DFT results

- rock-salt BaTe (Fm-3m, cubic): HSE06 formation energy -2.05 eV/atom [experiment: formation enthalpy -64.4 kcal/mol (298 K)]
- calcite-type InBO3 (R-3c): r²SCAN electronic permittivity 3.42, lowest optical vibration at Γ 155 cm⁻¹, highest vibration at Γ, with the longitudinal shift 1389 cm⁻¹
- Ca2S3Th (P-3m1, trigonal): r2SCAN, for the best-conducting or the mean polarisation (remark: above a zero of ε1 at 0.20 eV that is too damped to count) energy of the lowest plasmon for the best-conducting or the mean polarisation 2.10 eV
- Mg2B3C (P-6m2): r²SCAN width of the hyperbolic range of photon energy 0.18 eV, chroma C* 27, lightness L* 70, redness a* 10, yellowness b* 25, least plasma energy over polarisations 4.35 eV